crystal & symmetry & case & method & remark & quadrupole coupling eQVzz/h of ⁹³Nb [MHz] \\
\hline
monoclinic hafnium(IV) oxide & - & Nb atom occupying a Hf lattice site (Nb_Hf), charge -1, spin 1, about C1 symmetry, nucleus: Nb with 7 O at 2.11 to 2.28 Å, part of the defect and with the most spin & DD-PBE0 on HSE06 geometries & not checked against measurements & 44.4 \\
alpha-quartz silicon(IV) oxide & P3_221 & Nb atom occupying a Si lattice site (Nb_Si), charge -1, spin 1, about C2 symmetry, nucleus: Nb with 4 O at 1.97 to 2.02 Å, part of the defect and with the most spin & PBEsol on HSE06 geometries & not checked against measurements & -73.8 \\
elemental silicon (Si) & - & Nb on a lattice site (Nb_Si), charge 0, spin 1/2, about D2d symmetry, nucleus: Nb with 4 Si at 2.51 to 2.52 Å, part of the defect and with the most spin & DD-PBE0 on HSE06 geometries & not checked against measurements & -40.7 \\